formula & system & functional & remark & result \\
\hline
amorphous SiO2 with 4.1 OH/nm² & reaction RuCpEt(CO)2 → Ru(C5H5)Et(CO)* + CO (RuCpEt(CO)2 = dicarbonyl(cyclopentadienyl)(ethyl)ruthenium) at a full inhibitor layer of bis(dimethylamino)dimethylsilane (bound by SiMe2(NMe2)2 + H* → SiC4H12N* + C2H7N; 2.1 per nm²), 1.45 nm² cell, gas at 10 Pa & transition-state theory on HSE06-D3(BJ)//r²SCAN+rVV10 & not checked against measurements; from a constrained structure, not a true saddle; one patch of a glass that a learned potential made; the slab has a lower form; with estimated vibrations & log₁₀ of the net reaction rate per surface site (s⁻¹) at 150 °C, side reactions ignored -26.0; log₁₀ of the net reaction rate per surface site (s⁻¹) at 250 °C, side reactions ignored -21.2; log₁₀ of the net reaction rate per surface site (s⁻¹) at 350 °C, side reactions ignored -17.9 \\
clean TiN (100) facet & reaction Ru(tmm)(CO)3 → Ru(tmm)(CO)2* + CO* (Ru(tmm)(CO)3 = tricarbonyl(trimethylenemethane)ruthenium) at a full inhibitor layer of butylsilane (bound by SiH3(nBu) → SiC4H11* + ½ H2; 5.6 per nm²), 1.78 nm² cell, gas at 10 Pa & transition-state theory on optB88-vdW//r²SCAN+rVV10 & not checked against measurements; from a constrained structure, not a true saddle; its electronic state is in doubt; with estimated vibrations & Arrhenius activation energy of the surface reaction starting from the adsorbed state at 250 °C 5.81 eV; log10 of the rate constant from the adsorbed state in s⁻¹ at 250 °C -44.6 \\
amorphous HfO2 with 6.7 OH per nm² & reaction O-[C3H9Si]* + LaCp3 → O-La(C5H5)2* + [C3H9Si]C5H5 (LaCp3 = tris(cyclopentadienyl)lanthanum) at a full inhibitor layer of (dimethylamino)trimethylsilane (bound by SiMe3(NMe2) + H* → SiC3H9* + C2H7N; 2.5 per nm²), less one molecule per cell,, 1.19 nm² cell & r²SCAN+rVV10 & not checked against measurements; one patch of a glass that a learned potential made & final-state energy with products adsorbed, relative to reactants at infinite separation -0.31 eV; reaction energy between isolated reactants and isolated products 0.19 eV \\
bare Cu(111) & bis(cyclopentadienyl)dimethylhafnium adsorbed on a full inhibitor layer of acetic acid (bound by AcOH → C2H3O2* + ½ H2; 6.7 per nm²), less one molecule per cell,, 1.48 nm² cell & optB88-vdW//r²SCAN+rVV10 & not checked against measurements & energy of molecular adsorption, with negative values meaning bound -0.74 eV \\
clean W(110) & reaction C6H13S* → C6H13* + S* at a full inhibitor layer of hexanethiol (bound by HexSH → C6H13S* + ½ H2; 6.1 per nm²), 1.48 nm² cell & transition-state theory on optB88-vdW//r²SCAN+rVV10 & r2SCAN+rVV10 missed its lab check on layers' densities and losses; the loss may only thin the layer; the product can fall back, so it assumes a further step that takes 1 s; the products may lie far above their lowest places; the reference surface relaxed to a lower form; with estimated vibrations & log₁₀ of the net reaction rate per surface site (s⁻¹) at 150 °C, side reactions ignored 1.4; log₁₀ of the net reaction rate per surface site (s⁻¹) at 250 °C, side reactions ignored 1.0; log₁₀ of the net reaction rate per surface site (s⁻¹) at 350 °C, side reactions ignored 0.8; log₁₀ of the net reaction rate per surface site (s⁻¹) at 450 °C, side reactions ignored 0.6 \\
clean Ru(0001) & reaction Ta(NtBu)(NMe2)3 → C10H26N4Ta* + H* (by C-H scission; Ta(NtBu)(NMe2)3 = (tert-butylimido)tris(dimethylamido)tantalum) at a full inhibitor layer of butanethiol (bound by BuSH → C4H9S* + ½ H2; 5.7 per nm²), less one molecule per cell,, 1.57 nm² cell & optB88-vdW//r²SCAN+rVV10 & not checked against measurements & final-state energy with products adsorbed, relative to reactants at infinite separation 1.07 eV \\